DFT results

Task: estimate the MACE-MPA-0 (machine-learned potential) result for a PdAgO$_2$(100) slab in C2/m (11.5 Å thin film).
Answer: surface energy 0.9 J/m²

Q: What does r2SCAN+SOC give for the (11-20) surface of Hf2S3 in R-3 (12.1 Å film) (remark: doubtful: it includes the strain energy of another functional's geometry)?
A: The surface energy is 0.9 J/m².

Task: estimate the DFT-PBEsol result for the (101) surface of TaNb2Ge2 in P4/mbm (9.4 Å film).
Answer: surface energy 2.3 J/m²

Q: What does DFT-HSE06 give for a Nb$_8$Mo(110) slab in I4/mmm (13.8 Å thin film) (remark: doubtful: it includes the strain energy of another functional's geometry)?
A: The surface energy is 2.3 J/m².